First-principles data

Formula & Symmetry & Functional & Result \\
\hline
Li$_{4}$PaU$_{3}$S$_{8}$ & #166 & r2SCAN & minimum lithium–sulfur bond distance d$_{min}$ 2.71 angstrom; minimum protactinium–sulfur bond distance d$_{min}$ 2.77 angstrom; minimum uranium–sulfur bond distance d$_{min}$ 2.79 angstrom \\
BaYPd$_{2}$P$_{2}$ & #164 & r2SCAN & minimum palladium–phosphorus bond distance d$_{min}$ 2.42 angstrom; minimum yttrium–phosphorus bond distance d$_{min}$ 3.04 angstrom; minimum barium–palladium bond distance d$_{min}$ 3.39 angstrom \\
Rb2CeNi3S6 & Fmmm & r2SCAN & minimum nickel–sulfur bond distance d$_{min}$ 2.20 angstrom; minimum cerium–sulfur bond distance d$_{min}$ 2.75 angstrom; minimum rubidium–sulfur bond distance d$_{min}$ 3.33 angstrom \\
MgZr$_{4}$SnC$_{2}$ & #187 & r2SCAN & minimum zirconium–carbon bond distance d$_{min}$ 2.30 angstrom; minimum zirconium–tin bond distance d$_{min}$ 3.11 angstrom; minimum magnesium–zirconium bond distance d$_{min}$ 3.34 angstrom \\
Cs$_{2}$PdCl$_{6}$ (cesium hexachloropalladate(IV)) & #225 & r²SCAN+rVV10 & minimum palladium–chlorine bond distance d$_{min}$ 2.34 angstrom; minimum cesium–chlorine bond distance d$_{min}$ 3.58 angstrom \\
Sr$_{2}$Pd$_{2}$Ga & #43 & r2SCAN & minimum palladium–gallium bond distance d$_{min}$ 2.55 angstrom; minimum strontium–palladium bond distance d$_{min}$ 3.16 angstrom \\
Rh$_{2}$Zn$_{3}$Sn$_{2}$ & #194 & r2SCAN & minimum rhodium–zinc bond distance d$_{min}$ 2.46 angstrom; Zn–Zn nearest-neighbor distance 2.54 angstrom; minimum rhodium–tin bond distance d$_{min}$ 2.71 angstrom \\
Li$_{4}$CuCo$_{5}$O$_{12}$ & #5 & r²SCAN+U & minimum cobalt–oxygen bond distance d$_{min}$ 1.85 angstrom; minimum copper–oxygen bond distance d$_{min}$ 1.97 angstrom; minimum lithium–oxygen bond distance d$_{min}$ 2.08 angstrom \\
NbRhP$_{2}$ & #62 & r2SCAN & minimum rhodium–phosphorus bond distance d$_{min}$ 2.32 angstrom; minimum niobium–phosphorus bond distance d$_{min}$ 2.53 angstrom \\
BaAl2Te4 & I422 & r²SCAN+rVV10 & minimum aluminum–tellurium bond distance d$_{min}$ 2.63 angstrom; minimum barium–tellurium bond distance d$_{min}$ 3.60 angstrom \\
V5CrMn4 & P4/mmm & r2SCAN & minimum vanadium–chromium bond distance d$_{min}$ 2.55 angstrom; minimum vanadium–manganese bond distance d$_{min}$ 2.55 angstrom \\
Fe$_{6}$O$_{5}$F$_{7}$ & #5 & r²SCAN+U & minimum iron–oxygen bond distance d$_{min}$ 1.84 angstrom; minimum iron–fluorine bond distance d$_{min}$ 1.98 angstrom \\
HgPdRh$_{2}$O$_{6}$ & #65 & r2SCAN & minimum rhodium–oxygen bond distance d$_{min}$ 1.93 angstrom; minimum palladium–oxygen bond distance d$_{min}$ 2.00 angstrom; minimum mercury–oxygen bond distance d$_{min}$ 2.44 angstrom \\
KNiPaTe$_{3}$ & #11 & r²SCAN+rVV10 & minimum nickel–tellurium bond distance d$_{min}$ 2.53 angstrom; minimum protactinium–tellurium bond distance d$_{min}$ 2.92 angstrom; minimum potassium–tellurium bond distance d$_{min}$ 3.49 angstrom \\
Li$_{2}$Ni$_{3}$GaO$_{8}$ & #12 & r²SCAN+U & minimum nickel–oxygen bond distance d$_{min}$ 1.87 angstrom; minimum lithium–oxygen bond distance d$_{min}$ 1.89 angstrom; minimum gallium–oxygen bond distance d$_{min}$ 1.96 angstrom \\
NASICON-type Na$_{4}$Hf$_{2}$Ge$_{3}$O$_{12}$ & - & r2SCAN & minimum germanium–oxygen bond distance d$_{min}$ 1.74 angstrom; minimum hafnium–oxygen bond distance d$_{min}$ 2.02 angstrom; minimum sodium–oxygen bond distance d$_{min}$ 2.42 angstrom \\
Ce$_{2}$SbON & #119 & r2SCAN & minimum cerium–nitrogen bond distance d$_{min}$ 2.30 angstrom; minimum cerium–oxygen bond distance d$_{min}$ 2.30 angstrom; minimum cerium–antimony bond distance d$_{min}$ 3.47 angstrom \\
Tl$_{3}$Bi$_{2}$ScTe$_{6}$ & #12 & r²SCAN+rVV10 & minimum scandium–tellurium bond distance d$_{min}$ 2.97 angstrom; minimum bismuth–tellurium bond distance d$_{min}$ 3.13 angstrom; minimum thallium–tellurium bond distance d$_{min}$ 3.36 angstrom \\
RbDy2Cl7 & Pnma & r²SCAN+rVV10 & minimum dysprosium–chlorine bond distance d$_{min}$ 2.67 angstrom; minimum rubidium–chlorine bond distance d$_{min}$ 3.39 angstrom \\
Y$_{4}$SbAs$_{2}$Se & #10 & r²SCAN+rVV10 & minimum yttrium–arsenic bond distance d$_{min}$ 2.88 angstrom; minimum yttrium–selenium bond distance d$_{min}$ 2.99 angstrom; minimum yttrium–antimony bond distance d$_{min}$ 3.01 angstrom \\
Pa2NiC2 & I4/mmm & r2SCAN & minimum nickel–carbon bond distance d$_{min}$ 1.93 angstrom; minimum protactinium–carbon bond distance d$_{min}$ 2.30 angstrom \\
HfAu & #129 & r2SCAN & minimum hafnium–gold bond distance d$_{min}$ 2.85 angstrom \\
K$_{2}$Au$_{2}$ThSe$_{4}$ & #12 & r²SCAN+rVV10 & minimum gold–selenium bond distance d$_{min}$ 2.60 angstrom; minimum thorium–selenium bond distance d$_{min}$ 2.93 angstrom; minimum potassium–selenium bond distance d$_{min}$ 3.26 angstrom \\
FeCo$_{3}$Ge & #63 & r2SCAN & minimum iron–cobalt bond distance d$_{min}$ 2.44 angstrom; minimum cobalt–germanium bond distance d$_{min}$ 2.45 angstrom \\
K$_{2}$CoH$_{5}$ & #123 & r2SCAN & minimum cobalt–hydrogen bond distance d$_{min}$ 1.55 angstrom; minimum potassium–hydrogen bond distance d$_{min}$ 2.69 angstrom \\
Co$_{5}$NiAl$_{6}$ & #65 & r2SCAN & minimum cobalt–aluminum bond distance d$_{min}$ 2.44 angstrom; minimum nickel–aluminum bond distance d$_{min}$ 2.48 angstrom \\
HgZr$_{4}$S$_{8}$ & #166 & r²SCAN+rVV10 & minimum zirconium–sulfur bond distance d$_{min}$ 2.57 angstrom; minimum mercury–sulfur bond distance d$_{min}$ 3.31 angstrom \\
BaOs$_{4}$Sb$_{12}$ & #204 & r2SCAN & minimum osmium–antimony bond distance d$_{min}$ 2.65 angstrom; minimum barium–antimony bond distance d$_{min}$ 3.56 angstrom \\
Tb$_{3}$CuSnS$_{7}$ & #173 & r2SCAN & minimum copper–sulfur bond distance d$_{min}$ 2.21 angstrom; minimum tin–sulfur bond distance d$_{min}$ 2.38 angstrom; minimum terbium–sulfur bond distance d$_{min}$ 2.73 angstrom \\
Y$_{2}$Co$_{3}$AlGe$_{4}$ & #115 & r2SCAN & minimum cobalt–germanium bond distance d$_{min}$ 2.29 angstrom; minimum aluminum–germanium bond distance d$_{min}$ 2.54 angstrom; minimum yttrium–germanium bond distance d$_{min}$ 3.06 angstrom \\
Ca2ZnBiAs & P21/m & r²SCAN+rVV10 & minimum zinc–arsenic bond distance d$_{min}$ 2.34 angstrom; minimum zinc–bismuth bond distance d$_{min}$ 2.69 angstrom; minimum calcium–arsenic bond distance d$_{min}$ 2.86 angstrom \\
Gd$_{4}$GeI$_{6}$ & #15 & r²SCAN+rVV10 & minimum gadolinium–germanium bond distance d$_{min}$ 2.80 angstrom; minimum gadolinium–iodine bond distance d$_{min}$ 3.01 angstrom \\